DFT results

LuNi2Si2 (I4/mmm) by r2SCAN meta-GGA → lowest optical phonon at the zone centre (negative if imaginary) 138.1 cm⁻¹
CsRbHgGeSe4 (I222) by SCAN+rVV10 → volume 31 Å³/atom
B5NAs4 (Imm2) by HSE06 hybrid DFT → computed band gap 1.0 eV
ZnIn4N4S (R3m) by PET-OMAD-S (machine-learned potential) (remark: without LO-TO splitting) → top optical phonon 582 cm-1
ScGa4AlN6 (P3m1) by r2SCAN+rVV10+SOC → volume 12 Å³/atom
Rh2In2Sn (P-3m1), -3% biaxial strain in the (0001) plane by DFT (PBEsol) → volume 18 Å³/atom
bct indium by r2SCAN meta-GGA → phonon-limited resistivity at 300 K 11 μΩ cm; vs expt.: resistivity = 8.4 μΩ cm (face-centered tetragonal, 273 K)
SrCoCu2O4 (P4/mmm) by optB88-vdW+U → net moment 0.3 μB/atom
Hf2TiSe3S3 (P1), at 6 GPa by rVV10 → volume 21 Å³/atom
Ca2AlTaO6 (Fm-3m) by DD-r2SCANH → computed band gap 6.3 eV
CsK2Au3Bi2 (R-3m) by optPBE-vdW → elastic constant C13 13.77 GPa, elastic constant C33 35.26 GPa, elastic constant C44 12.78 GPa, Poisson's ratio (Hill average) 0.280, longitudinal speed of sound in a polycrystal 2.051 km/s, transverse speed of sound in a polycrystal 1.133 km/s
La3AlO (Pm-3m), +2.25% shear strain between [110] and [001] by DFT (PBEsol) → electron-phonon coupling constant λ 0.309, electrons' mean free path at 300 K 8.150 nm
CaWO4 (I41/a), +1.5% biaxial strain in the (001) plane by DFT (PBEsol) → static permittivity 12; vs expt.: unstrained CaWO4 (I41/a): static permittivity = 10 (ceramic, microwave frequency, sintered 1150 C)
CaTiN2 (P4/nmm), on the lattice of CaHfN2 by r2SCAN meta-GGA → lowest optical phonon at the zone centre (negative if imaginary) 33.76 cm⁻¹
CuAgHgGeS4 (I-4) by HSE06 hybrid DFT → mean electron mass 0.15 m_e
TiNb2WN4 (Pmm2) by DFT (PBEsol) → energy of formation -1.2 eV/atom
Sr2AgAuAsPO8 (Amm2) by HSE06 hybrid DFT → hole mass (harmonic mean over directions) 1.533 m_e, shear modulus (Hill average) 30.52 GPa, Young's modulus (Hill average) 82.15 GPa, highest zone-centre vibration of the computed cell 1007 cm⁻¹, energy of mixing from Sr2Ag2AsPO8 and Sr2Au2AsPO8 in the Amm2 structure 7.323 meV/atom, Poisson's ratio (Hill average) 0.346
HfThI8 (I-4m2) by HSE06 hybrid DFT → density 6.111 g/cm³, mean distance to the nearest neighbour 2.993 Å, lattice constant a 9.433 Å, lattice constant c 8.708 Å, mean distance from the I site to its first shell of neighbours 3.233 Å
ordered GeS1.5Se0.5 (Pm), -1% biaxial strain in the (100) plane by r2SCAN+rVV10 → computed smallest direct gap 0.527 eV
Pb5Si2C (Cmm2) by HSE06 hybrid DFT (remark: without LO-TO splitting) → top optical phonon 951 cm-1
BaGeAs2O8 (C2/m), +0.5% biaxial strain in the (001) plane by HSE06 hybrid DFT → lowest optical phonon at the zone centre (negative if imaginary) 52.57 cm⁻¹
TaW2MoSi8 (Pmmm) by PET-OMat-S (machine-learned potential) → lowest optical phonon at the zone centre (negative if imaginary) 131.5 cm⁻¹
HgGa4Sb4Te (R3m) by B3PW91 → computed smallest direct gap 0.681 eV
ordered Hg0.25Cd0.75Te (Amm2) by DD-RSH-CAM → computed band gap 1.1 eV; vs expt.: Hg0.25Cd0.75Te (alloy, F-43m): optical gap = 1.03 eV (film, electrodeposited, annealed at 300 C, optical absorption)
Ag2SnH6 (Fm-3m) by AM05 (remark: doubtful: it includes the strain energy of another functional's geometry) → energy of formation 0.7 eV/atom
LaScZn2 (Fm-3m) by DFT-LDA → volume 21 Å³/atom
ordered In0.6Al0.4As0.6Sb0.4 (R3m), +3% biaxial strain in the (10-10) plane by HSE06 hybrid DFT → energy relative to the unstrained cell 17.27 meV/atom, mean in-plane stress, positive in tension 3.116 GPa
RbCdTlCl6 (P312) by HSE06 hybrid DFT → volume 33 Å³/atom
LaRh2SiAs (I4mm) by DFT-LDA → density of states within about 0.2 eV of the Fermi level 0.589 states/eV per atom
RuIn2 (P4/mmm) by PBEsol+SOC → density of states within about 0.2 eV of the Fermi level 0.457 states/eV per atom
YZnPS (R-3m) by r2SCAN+D3(BJ) → mean electron mass 0.38 m_e
Mg5TiAl2 (C222) by MACE-MPA-0 (machine-learned potential) → transverse speed of sound in a polycrystal 3.286 km/s, elastic Debye temperature 403.3 K